r2SCAN meta-GGA predicts that LiAlGeSiN₄ in I-4 has a calculated density of 3.91 g cm⁻³, a decomposition energy ΔE_d (compound minus competing phases) of 43 meV per atom and a crystal binding energy relative to isolated atoms of 5.13 eV/atom.